unsupported 6-cation-layer (001) slab cleaved from ferroelectric o-HfO₂ (Pca21), P ∥ c, 1×2 supercell of area 52 Å², 2 OH⁻/H⁺ adsorbate pairs on the +/− polar faces, 2 Lu on Hf sites plus 1 V_O, dopants in the first cation layer at the − face; r2SCAN+rVV10 (remark: not checked against measurements); ⟨ECoN⟩ of Lu: 4.85; mean distance from Lu to its bonded neighbours: 2.131 Å; average net Bader charge per Lu atom: 2.08 e; Lu–Lu nearest-neighbour separation: 3.69 Å; shortest Lu–V_O distance: 2.23 Å; mean per-bond change in bond vector at large distances from the dopants: 0.01 Å